Simulation summary

Formula	Space group	Method	Result
AgO	P21/c	r²SCAN	elastic stiffness C44 18.8 GPa; elastic stiffness C55 25.2 GPa; elastic stiffness C66 36.0 GPa; elastic stiffness C15 12.9 GPa; elastic stiffness C25 2.7 GPa; elastic stiffness C35 -18.7 GPa
triclinic C₂₀H₂₄CuN₁₈O₈	No. 2	r2SCAN+rVV10	elastic stiffness C11 25.5 GPa; elastic stiffness C12 17.1 GPa; elastic stiffness C13 15.2 GPa; elastic stiffness C22 31.8 GPa; elastic stiffness C23 14.1 GPa; elastic stiffness C33 29.0 GPa